Q: What does SCAN give for Co₃Cu [P3̄m1, #164] (+1.5% (112̄0) biaxial strain)?
A: The total magnetic moment per atom is 1.32 μB/atom.